Computed values

| formula | symmetry | case | functional | energy of formation [eV] |
|---|---|---|---|---|
| trigonal Na3Ba3PBi2 | P31m | neutral native phosphorus interstitial (P_i), 27-atom simulation cell, with respect to the elemental phases | PET-OMat-S (machine-learned potential) | -0.02 |